When Ba₂Au₃Zn₄Ge in #115 is calculated with BEEF-vdW, the electronic density of states near the Fermi level (within about 0.4 eV) is 0.467 states/eV per atom.
When Nb₁₄ZnSn in #123 is calculated with HSE06, the electronic density of states near the Fermi level (within about 0.4 eV) is 0.855 states/eV per atom.
When a V_Co (q = 0) center in Mo₂Ru₃Co₃ in #187 (24-atom simulation cell) is calculated with HSEsol, the electronic density of states near the Fermi level (within about 0.4 eV) is 0.522 states/eV per atom.
When an O_N center (site 6 of 7) in HfZr₅TiN₇ in #8 (sublattice concentration 1/21) is calculated with PBEsol, the electronic density of states near the Fermi level (within about 0.4 eV) is 0.343 states/eV per atom.
When Mg substituting for Zn in LaZnC in C2/m (1 in 8) is calculated with r2SCAN+SOC, the electronic density of states near the Fermi level (within about 0.4 eV) is 0.648 states/eV per atom.
We ran HISS+SOC on Hf2Mo2C3Si in P3m1 and found that its electronic density of states near the Fermi level (within about 0.4 eV) is 0.299 states/eV per atom.
When a neutral N vacancy in Ti2GeN in R-3m (28-atom cell) is calculated with PBEsol, the electronic density of states near the Fermi level (within about 0.4 eV) is 0.667 states/eV per atom.
When K₂V₂H₃FCl₄ in #69 is calculated with N12, the electronic density of states near the Fermi level (within about 0.4 eV) is 0.509 states/eV per atom, the spin polarisation in the vicinity of the Fermi level is 99.99 % and the largest atomic spin magnetic moment is 1.820 μ_B.
When Pd substituting for Al in tau-MnAl in P4/mmm (1 in 16) is calculated with HSE06, the electronic density of states near the Fermi level (within about 0.4 eV) is 0.372 states/eV per atom, the spin polarisation in the vicinity of the Fermi level is -39.29 %, the M_tot per cell is 61.19 μ_B and the largest atomic spin magnetic moment is 4.103 μ_B.
When a Snᵢ (q = 0) center in SnGe₁₃ in #1 (28-atom simulation cell) is calculated with r2SCAN (remark: doubtful: a label or description may not fit the structure that was computed), the electronic density of states near the Fermi level (within about 0.4 eV) is 0.138 states/eV per atom.
We ran r2SCAN on a V_Te (q = 0) center (site 2 of 2) in La₆Bi₂AsTe₃ in #2 (36-atom simulation cell) and found that its electronic density of states near the Fermi level (within about 0.4 eV) is 0.499 states/eV per atom.
When a N_C center in Ti₂CO in #141 (sublattice concentration 1/8) is calculated with PBEsol, the electronic density of states near the Fermi level (within about 0.4 eV) is 0.389 states/eV per atom.